Computed values

Compound; Space group; Case; Functional; Remark; Result; observed
MoW2Co; Ama2; -; HSE12s; doubtful; volume 15 Å³/atom; -
ZrOsGa; P-62m; -; HISS; -; density of states within about 0.2 eV of the Fermi level 0.199 states/eV per atom; -
ordered In0.6Ga0.4N; R3m; -; PET-OMat-S (machine-learned potential); without LO-TO splitting; highest zone-center phonon frequency 649 cm-1; -
KAgBiCl6; C2; -; r2SCAN+SOC; doubtful: the average over energy may be far from the value at the Fermi level itself, and can even change the other way; density of states within about 0.2 eV of the Fermi level 0.603 states/eV per atom; -
W2Nb; Cmcm; -; optB86b-vdW; -; density of states within about 0.2 eV of the Fermi level 0.419 states/eV per atom; -
Mg8In; I4/mmm; -; PBEsol+D3(BJ); -; density of states within about 0.2 eV of the Fermi level 0.396 states/eV per atom; -
In2Ga3As3Bi2; R3m; -; PET-OMat-S (machine-learned potential); -; "shear modulus (Hill average) 19.47 GPa; Young's modulus (Hill average) 50.51 GPa; elastic constant C11 65.35 GPa; elastic constant C12 25.52 GPa; elastic constant C13 28.07 GPa; elastic constant C33 81.68 GPa"; -
HfTiNbSe6; R3; -; r²SCAN; doubtful: it includes the strain energy of another functional's geometry; formation energy -1.2 eV/atom; -
CsScTe2; R-3m; -; LAK; doubtful: it includes the strain energy of another functional's geometry; formation energy -1.4 eV/atom; -
ordered SbSe1.5S0.5; Cm; -; PET-MAD-S 1.6+D3(BJ) (machine-learned potential); -; formation energy -0.3 eV/atom; -
Ti2Ru3PtAl2; P4/mmm; -; r²SCAN; -; "resistivity from phonons at 300 K (in the basal plane) 15.30 μΩ cm; resistivity from phonons at 300 K (along c) 46.46 μΩ cm; electron-phonon coupling constant λ 0.203; electrons' mean free path at 300 K 16.93 nm"; -
GeSn2Se2Te; P3m1; -; PET-OMAD-S (machine-learned potential); -; "shear modulus (Hill average) 20.20 GPa; Young's modulus (Hill average) 52.14 GPa; elastic constant C11 76.68 GPa; elastic constant C12 22.67 GPa; elastic constant C13 33.18 GPa; elastic constant C33 47.43 GPa"; -
Ta5Mo; P-3m1; -; SevenNet-0 (machine-learned potential); -; "shear modulus (Hill average) 18.75 GPa; Young's modulus (Hill average) 54.59 GPa; elastic constant C11 231.4 GPa; elastic constant C12 195.5 GPa; elastic constant C13 190.2 GPa; elastic constant C33 223.8 GPa"; -
V2MoCr; Fm-3m; +1.5% [110] uniaxial strain, lateral dimensions fixed; revTPSS; -; "density of states within about 0.2 eV of the Fermi level 0.864 states/eV per atom; mean Fermi velocity 4.994 10⁵ m/s"; -
Ga2Se3; I4_1md; -1.2% (001) biaxial strain; DD-RSH-CAM; -; computed smallest direct gap 3.305 eV; unstrained Ga2Se3 (α, sphalerite, F-43m): smallest direct gap 2.1 eV
Au4In3GaO8; P-3m1; -; GGA-PBEsol; -; volume 14 Å³/atom; -
MgSnAs2; Pna2_1; -; PET-MAD-S 1.6 (machine-learned potential); -; formation energy -0.4 eV/atom; -
ordered Sn0.25Si0.375Ge0.375; Pm; -; r²SCAN; -; lowest optical phonon at the zone centre (negative if imaginary) 48.97 cm⁻¹; -
MgGaAsO; Pca2_1; -; r²SCAN; -; static dielectric constant 12; -
Ag5Mg; R32; -; r2SCAN+D3(BJ); -; volume 17 Å³/atom; -
Ge5Si2C; Cmm2; -; sX-LDA; -; computed band gap 0.0 eV; -
AgAlSe2; P6_3/mmc; -; r2SCAN+D3(BJ)-ATM; -; "mean electronic relative permittivity 7.084; long-wavelength refractive index (mean over directions) 2.662"; AgAlSe2 (chalcopyrite, I-42d): refractive index 2.47
CaCdSi; Cmcm; -; r²SCAN; -; "lattice constant a 4.484 Å; lattice constant b 7.759 Å; density 4.252 g/cm³; mean distance to the nearest neighbour 2.820 Å; mean distance from Ca to its 12 nearest neighbours 3.287 Å"; -
Ba2AgO2I; R-3m; -; optPBE-vdW; doubtful; hole mass (harmonic mean over directions) 2.860 m_e; -